[MACE-MPA-0 (machine-learned potential)] TaCoIrAl (space group Pmmm), on the lattice of TaRuIrAl: lowest optical phonon at the zone centre (negative if imaginary) = 39.54 cm⁻¹
[DFT (PBEsol)] α-cristobalite GeO2 (space group P41212), +1% biaxial strain in the (110) plane: energy relative to the unstrained cell = 0.379 meV/atom, mean in-plane stress, positive in tension = 0.410 GPa
[hybrid DFT (HSE06)] ordered TiGe0.5Si1.5 (space group Cm): computed band gap = 0.00 eV
[DFT (PBEsol)] KGeH3 (space group P21/m): static dielectric constant = 7.6
[N12] In2PAs (space group R3m) (remark: without LO-TO splitting): highest zone-center phonon frequency = 328 cm⁻¹
[DFT (r2SCAN)] HfTaSi (space group Ima2): density of states within about 0.2 eV of the Fermi level = 0.498 states/eV per atom, Drude plasma energy (mean over directions) = 4.024 eV, resistivity times mean free path, ρλ (mean over directions) = 14.29 10⁻¹⁶ Ω m², energy relative to the P4/nmm structure = 12.26 meV/atom
[PET-MAD-S 1.6 (machine-learned potential)] Zr6CN5 (space group P-31m): volume = 12.2 Å³ per atom
[DFT (r2SCAN)] Rh2NiZn4 (space group I4/mmm): volume = 14.1 Å³ per atom